Formula & Space group & System & observed & Theory & Computed Eg [eV] \\
\hline
InP & Fm-3m & on the lattice of ScP & InP (phase not stated): band gap = 1.35 eV (p-type layer) & PBEsol & 0.0 \\
FeMnB2 & Amm2 & - & - & PBEsol+SOC & 0.0 \\